| Formula | Case | Theory | Remark | Result |
|---|---|---|---|---|
| amorphous gallium-zinc oxide (2:1 Ga:Zn) | Ga atom (bonded to 4 O; 3.28 Å from the defect) at an O vacancy (charge +2; the missing O was bonded to 2 Ga and 1 Zn; nearest metals Zn at 1.8 Å, Ga at 2.1 Å, Ga at 2.6 Å, Zn at 3.0 Å and Ga at 3.3 Å) | HSE06 on r2SCAN geometries | such values missed their lab check; a learned potential made the glass | quadrupole coupling C_Q of ⁷¹Ga -13.3 MHz |
| Ga₂O₃ in the amorphous phase | Ga atom (bonded to 6 O at 1.95 to 2.13 Å), melt-quench model no. 8, without defects | r2SCAN | such values missed their lab check; a learned potential made the glass | quadrupole coupling C_Q of ⁷¹Ga 15.4 MHz; field-gradient asymmetry η 0.86 |
| amorphous indium-gallium oxide (1:5 In:Ga) | Ga atom (bonded to 4 O; 3.91 Å from the defect) at an O vacancy holding one H (charge +1; as H on metal; the missing O was bonded to 1 In and 2 Ga; nearest metals Ga at 1.7 Å, Ga at 1.8 Å, In at 2.6 Å, Ga at 3.3 Å and In at 3.7 Å) | HSE06 on r2SCAN geometries | such values missed their lab check; a learned potential made the glass | quadrupole coupling C_Q of ⁷¹Ga -23.3 MHz |
| amorphous In-Ga-Zn oxide (In:Ga:Zn = 1:4:1) | Ga atom (bonded to 5 O at 1.91 to 2.04 Å), defect-free, quenched sample 3 | HSE06 on r2SCAN geometries | such values missed their lab check; a learned potential made the glass | quadrupole coupling C_Q of ⁷¹Ga 15.9 MHz |
| amorphous gallium-zinc oxide (1:2 Ga:Zn) | Ga atom (bonded to 4 O; 3.84 Å from the defect) at an O vacancy (charge 0; the missing O was bonded to 1 Ga and 3 Zn; nearest metals Zn at 1.5 Å, Ga at 1.7 Å, Zn at 2.2 Å, Zn at 2.2 Å and Zn at 3.3 Å) | HSE06 on r2SCAN geometries | such values missed their lab check; a learned potential made the glass | quadrupole coupling C_Q of ⁷¹Ga 13.7 MHz |
| amorphous gallium-zinc oxide (1:1 Ga:Zn) | Ga atom (bonded to 5 O at 1.85 to 1.99 Å), melt-quench model no. 8, without defects | r2SCAN | such values missed their lab check; a learned potential made the glass | quadrupole coupling C_Q of ⁷¹Ga 14.1 MHz; field-gradient asymmetry η 0.82 |
| amorphous In-Ga oxide (In:Ga = 1:2) | Ga atom (bonded to 5 O; 3.23 Å from the defect) at an O vacancy holding one H (charge -1; as H on metal; the missing O was bonded to 1 In and 2 Ga; nearest metals Ga at 1.7 Å, Ga at 1.9 Å, In at 2.2 Å, In at 3.2 Å and Ga at 3.5 Å) | LAK on r2SCAN geometries | such values missed their lab check; a learned potential made the glass; the structure isn't a minimum in HSE06; metals trap two of the electrons, and in HSE06 such forms are almost never as stable as charge +1 | quadrupole coupling C_Q of ⁷¹Ga 12.0 MHz |
| amorphous mixed oxide of indium, gallium and zinc in the atomic proportions 4:1:1 | Ga atom (bonded to 4 O; 2.58 Å from the defect) at interstitial H (charge +1; as a hydroxyl; nearest metals Zn at 2.4 Å, Zn at 2.5 Å, In at 2.6 Å, Ga at 2.6 Å and Ga at 2.8 Å) | HSE06 on r2SCAN geometries | such values missed their lab check; a learned potential made the glass; the sign means little, as η is near 1 | quadrupole coupling C_Q of ⁷¹Ga 18.8 MHz |
| amorphous In-Ga oxide (In:Ga = 1:1) | Ga atom (bonded to 4 O; 2.82 Å from the defect) at interstitial H (charge +1; as a hydroxyl; nearest metals In at 2.5 Å, In at 2.6 Å, In at 2.7 Å, Ga at 2.8 Å and Ga at 2.8 Å) | HSE06 on r2SCAN geometries | such values missed their lab check; a learned potential made the glass; includes a lasting rearrangement of the glass | quadrupole coupling C_Q of ⁷¹Ga 16.2 MHz |
| amorphous mixed oxide of indium, gallium and zinc in the atomic proportions 3:1:1 | Ga atom (neighbours O at 1.81, 1.83, 1.89 and 1.91 Å; nearest metal Ga at 2.63 Å; 2.86 Å from the defect) at an O vacancy (charge +2; the missing O was bonded to 2 In, 1 Ga and 1 Zn; nearest metals Zn at 2.3 Å, In at 2.5 Å, In at 2.7 Å, Ga at 2.9 Å and In at 3.1 Å) | r2SCAN | such values missed their lab check; a learned potential made the glass; the sign means little, as η is near 1 | quadrupole coupling C_Q of ⁷¹Ga -24.8 MHz; field-gradient asymmetry η 0.95 |
| amorphous In-Ga-Zn oxide (In:Ga:Zn = 1:3:2) | Ga atom (bonded to 4 O; to 5 O without the defect; 2.28 Å from the defect) at an O vacancy holding two H (charge +2; as one H on metal and a hydroxyl; the missing O was bonded to 2 Ga and 2 Zn; nearest metals Zn at 1.5 Å, Ga at 1.9 Å, Zn at 2.2 Å, Ga at 2.3 Å and Ga at 3.3 Å) | r2SCAN | such values missed their lab check; a learned potential made the glass | quadrupole coupling C_Q of ⁷¹Ga 22.3 MHz; field-gradient asymmetry η 0.72 |
| amorphous gallium-zinc oxide (5:1 Ga:Zn) | Ga atom (bonded to 5 O; to 6 O without the defect; 3.48 Å from the defect) at an O vacancy (charge +2; the missing O was bonded to 3 Ga; nearest metals Ga at 2.0 Å, Ga at 2.1 Å, Ga at 2.7 Å, Ga at 2.7 Å and Zn at 3.2 Å) | r2SCAN | such values missed their lab check; a learned potential made the glass; the sign means little, as η is near 1 | quadrupole coupling C_Q of ⁷¹Ga 17.9 MHz; field-gradient asymmetry η 0.99 |
| amorphous In-Ga oxide (In:Ga = 2:1) | Ga atom (bonded to 4 O; 3.68 Å from the defect) at interstitial H (charge +1; as a hydroxyl; nearest metals In at 2.5 Å, In at 2.7 Å, Ga at 2.7 Å, In at 2.7 Å and In at 2.9 Å) | LAK on r2SCAN geometries | such values missed their lab check; a learned potential made the glass | quadrupole coupling C_Q of ⁷¹Ga 24.0 MHz |
| amorphous mixed oxide of indium, gallium and zinc in the atomic proportions 1:3:6 | Ga atom (bonded to 5 O; 3.74 Å from the defect) at an O vacancy holding one H (charge +1; as H on metal; the missing O was bonded to 2 Ga and 1 Zn; nearest metals Ga at 1.8 Å, Ga at 1.8 Å, Zn at 2.6 Å, Zn at 3.2 Å and Ga at 3.4 Å) | LAK on r2SCAN geometries | such values missed their lab check; a learned potential made the glass | quadrupole coupling C_Q of ⁷¹Ga -17.3 MHz |
| amorphous InGaZnO4 of low density (5.24 g/cm³) | Ga atom (bonded to 4 O; 3.20 Å from the defect) at an O vacancy with one H 2.6 Å away (charge -1; as H on metal; the missing O was bonded to 2 In and 2 Zn; the metals nearest to the vacant site are In at 1.6 Å, In at 2.0 Å, Zn at 2.2 Å, Zn at 2.3 Å and Ga at 3.4 Å) | r2SCAN | such values missed their lab check; a learned potential made the glass; metals trap two of the electrons, and in HSE06 such forms are almost never as stable as charge +1 | quadrupole coupling C_Q of ⁷¹Ga 25.6 MHz; field-gradient asymmetry η 0.59 |
| amorphous In-Ga oxide (In:Ga = 3:1) | Ga atom (bonded to 4 O; 3.72 Å from the defect) at an O vacancy holding one H (charge +1; as H on metal; the missing O was bonded to 3 In and 1 Ga; nearest metals Ga at 1.8 Å, In at 2.2 Å, In at 2.3 Å, In at 2.8 Å and Ga at 3.4 Å) | r2SCAN | such values missed their lab check; a learned potential made the glass; the sign means little, as η is near 1 | quadrupole coupling C_Q of ⁷¹Ga -19.3 MHz; field-gradient asymmetry η 1 |
| amorphous mixed oxide of indium, gallium and zinc in the atomic proportions 2:1:3 | Ga atom (bonded to 4 O; 3.47 Å from the defect) at interstitial H (charge -1; as H on metal; nearest metals Zn at 1.7 Å, In at 1.9 Å, Zn at 2.9 Å, Zn at 3.4 Å and Ga at 3.5 Å) | LAK on r2SCAN geometries | such values missed their lab check; a learned potential made the glass; usually not the lowest form at this charge; includes a lasting rearrangement of the glass | quadrupole coupling C_Q of ⁷¹Ga -8.6 MHz |
| amorphous mixed oxide of indium, gallium and zinc in the atomic proportions 1:2:1 | Ga atom (bonded to 4 O; 3.26 Å from the defect) at an O vacancy (charge 0; the missing O was bonded to 1 In, 1 Ga and 1 Zn; nearest metals Ga at 1.6 Å, Zn at 1.8 Å, In at 2.5 Å, Zn at 3.2 Å and Ga at 3.3 Å) | HSE06 on r2SCAN geometries | such values missed their lab check; a learned potential made the glass | quadrupole coupling C_Q of ⁷¹Ga -9.0 MHz |
| amorphous mixed oxide of indium, gallium and zinc in the atomic proportions 5:1:6 | Ga atom (bonded to 4 O at 1.85 to 1.90 Å), melt-quench model no. 5, without defects | r2SCAN | such values missed their lab check; a learned potential made the glass; the sign means little, as η is near 1 | quadrupole coupling C_Q of ⁷¹Ga 25.2 MHz; field-gradient asymmetry η 0.96 |
| amorphous In-Ga-Zn oxide (In:Ga:Zn = 3:2:1) | Ga atom (neighbours O at 1.85, 1.87, 1.99 and 2.26 Å; H at 1.57 Å; nearest metal Ga at 3.12 Å; 1.57 Å from the defect) at an O vacancy holding one H (charge -1; as H on metal; the missing O was bonded to 1 In, 2 Ga and 1 Zn; nearest metals Ga at 1.8 Å, Ga at 2.2 Å, In at 2.5 Å, Ga at 3.0 Å and Zn at 3.2 Å) | LAK on r2SCAN geometries | such values missed their lab check; a learned potential made the glass; it may ionize in a larger cell; metals trap two of the electrons, and in HSE06 such forms are almost never as stable as charge +1; includes a lasting rearrangement of the glass | quadrupole coupling C_Q of ⁷¹Ga 22.1 MHz; field-gradient asymmetry η 0.81 |
| amorphous mixed oxide of indium, gallium and zinc in the atomic proportions 2:1:1 | Ga atom (bonded to 4 O; 3.45 Å from the defect) at an O vacancy with one H 2.1 Å away (charge -1; as H on metal; the missing O was bonded to 2 In and 1 Ga; the metals nearest to the vacant site are Ga at 1.5 Å, In at 1.7 Å, In at 2.3 Å, Ga at 3.8 Å and In at 3.9 Å) | r2SCAN | such values missed their lab check; a learned potential made the glass; metals trap two of the electrons, and in HSE06 such forms are almost never as stable as charge +1 | quadrupole coupling C_Q of ⁷¹Ga 19.9 MHz; field-gradient asymmetry η 0.88 |